First-principles data

crystal & case & method & remark & energy change of the surface reaction, each species adsorbed on its own [eV] \\
\hline
the reaction H2* → 2 H* on Ru(0001) precovered with 5.9 I per nm² & 1.02 nm² cell & RPBE//rev-vdW-DF2 & not checked against measurements & -0.19 \\